* V2Cr3Si3 in Ibam: r2SCAN g(EF) 0.58 per eV per atom
* BaBe2Ge2O7 in Pmn21: r2SCAN electric field gradient Vzz at Ba -2.68 ×10²¹ V/m², EFG asymmetry parameter η at the Ba site 0.63, absolute value of eQV_zz/h at the barium nucleus 15.3 MHz, highest Ba NQR frequency 8.14 MHz, electric field gradient Vzz at Be -0.21 ×10²¹ V/m², EFG asymmetry parameter η at the Be site 0.54
* C6H14N4O6 in P21/c: r²SCAN+rVV10 splitting of the top two valence bands 0.00 eV
* DyHBr2 in R3m: HSE06 (remark: 4f levels left out) calculated lowest direct bandgap 4.67 eV
* NbTcSe4 in Cm: HSE06 calculated band gap 0.00 eV
* Mg2TcGa3 in R-3m: r2SCAN reflectance at a wavelength of 450 nm 46 %, reflectance at a wavelength of 550 nm 44 %, reflectance at a wavelength of 633 nm 45 %, reflectance at a wavelength of 650 nm 46 %
* Fe-1212 (Sr2YCu2FeO7) in Ima2: r²SCAN+U max. atomic-sphere spin moment ms 3.69 μ_B, splitting between spin-up and spin-down bands averaged over the top 1 eV of filled states 0.014 eV, mean spin-splitting energy over the first 1 eV of the unoccupied bands 0.002 eV, energy of the lowest competing magnetic order relative to the lowest altermagnetic order 2.8 meV per magnetic atom
* CoPt2 in Cmcm: r2SCAN (remark: metallic, and in good metals electrons carry most of the heat) B/G 2.60, vl 4.46 km/s, sound velocity vT (shear mode) 2.25 km/s, average acoustic velocity 2.52 km/s, θD 310 K, minimum lattice thermal conductivity 0.85 W/mK